zinc silicate (Zn₂SiO₄) in I4̄2d ((001)-plane biaxial strain: -2%) was studied in GLLB-SC, where its calculated direct band gap equals 5.180 eV. In experiments on unstrained Zn2SiO4 (willemite, R-3), the band gap is 5.4 eV.

Within mBJ, bismuth(III) oxide (Bi₂O₃) in R3̄c is found to have a calculated direct band gap of 3.441 eV. In the lab, Bi2O3 (β, tetragonal, P-421c) shows a band gap of 2.58 eV.

Within HSE06+D3(BJ)-ATM, BaSrTiSnO₆ in F4̄3m ((001)-plane biaxial strain: -1.5%) is found to have a calculated direct band gap of 5.067 eV.

Within PW91, SnGe₃Se₂S₂ in Pm ((001)-plane biaxial strain: +3%) is found to have a calculated direct band gap of 1.077 eV.

Within PBE, Mg₂CdZnO₄ in P4/mmm (uniaxial [110] strain of +2%, laterally clamped) (remark: doubtful: the gap is so narrow that the bands may be crossed or inverted) is found to have a calculated direct band gap of 1.813 eV.

AlB2N2P in P-6m2 was studied in LDA (remark: doubtful: the gap is so narrow that the bands may be crossed or inverted), where its calculated direct band gap equals 0.045 eV.

Within revPBE, Pb2SnTiO6 in P4mm (+1% biaxial strain in the (001) plane) is found to have a calculated direct band gap of 2.221 eV.

SrTi₂GeO₆ in P4/mmm (at the lattice parameters of SrTi₂SnO₆) was studied in HSE06, where its calculated direct band gap equals 3.576 eV.

Within HSE06@PBE, Zn₂SO₄ in P2/c is found to have a calculated direct band gap of 4.100 eV.

Ti₃Se₂O₄ in C2 was studied in PBE, where its calculated direct band gap equals 1.395 eV.

Within PBE0@PBE, orthorhombic ZnSiN2 in Pna21 (+0.5% biaxial strain in the (001) plane) is found to have a calculated direct band gap of 5.868 eV.

In₈Te₂Se₅S in Pm was studied in PBE+D3(BJ), where its calculated direct band gap equals 0.279 eV.

Within LDA, Sn4Se5S3 in Cm is found to have a calculated direct band gap of 0.283 eV.

Within HSE06@PBE, AlBN₂ in Cm ((001)-plane biaxial strain: -1%) is found to have a calculated direct band gap of 4.062 eV.

WMoO₆ in P4mm (+2% (001) biaxial strain, out-of-plane dimension fixed) was studied in HSE06@PBE, where its calculated direct band gap equals 1.764 eV.

SnPbSeTe in R3m was studied in HSE06, where its calculated direct band gap equals 0.503 eV.